First-principles data

We ran DFT (r2SCAN) on interstitial P in NiAl (Pm-3m) (most stable site, P next to 4 Ni and 4 Al) and found that its smallest ħω of the three localized P modes in a rigid host lattice is 43 meV, its P LVM energy (middle of 3 modes, fixed host) is 51 meV and its energy of the highest of the three local vibrational modes of P in a frozen host lattice is 57 meV.